First-principles data

Compound; Symmetry; Method; Largest atomic moment [μB]; Magnetisation [T]; Lead of parallel spins over the best other order [meV per magnetic atom]
Ca2NiN2; I4/mmm; r²SCAN; 1.09; 0.00; -61